[r2SCAN+U+rVV10] Co(SO4)2 [C2/m]: magnetic moment per atom = 0.00 μB/atom